Simulation summary

[r²SCAN+rVV10] 6-cation-layer free-standing (100) slab of α-PbO₂-structured GeO₂ (Pbcn), 1 adsorbed H₂O per face per 25 Å² surface unit cell, indices based on a 4.3 × 5.3 × 4.8 Å unit cell (remark: not checked against measurements): spacing between cation layers 1 and 2 (counted from the surface, mean of both faces) = 2.143 Å, spacing between cation layers 2 and 3 (counted from the surface, mean of both faces) = 2.149 Å, spacing between cation layers 3 and 4 (counted from the surface, mean of both faces) = 2.155 Å
[ωB97M-V/SMD//B3LYP-D4] aqueous cleavage of the Si-F bond of Si(OSiH3)3-F (a cluster model of fluorinated SiO2) by H3PO4, with 3 extra explicit water molecules and 1 M etchant, via an associative route (remark: this method missed its lab check): electronic energy of the intermediate relative to the separated reactants (adduct) = -38.2 kJ/mol